| Crystal | Space group | Method | Remark | Formation energy from the elements [eV per atom] |
|---|---|---|---|---|
| Ti2NbIr | No. 40 | AM05 | doubtful: it includes the strain energy of another functional's geometry | -0.5 |